{"compound": "Cd4HgSeTe4", "space_group": "Cm", "system": "(010) surface, 4.5 Å film", "method": "r²SCAN", "surface formation energy [J m⁻²]": 0.22}
{"compound": "SrAl2Te4", "space_group": "I422", "system": "(100) surface, 4.1 Å film", "method": "HSE", "surface formation energy [J m⁻²]": 0.17}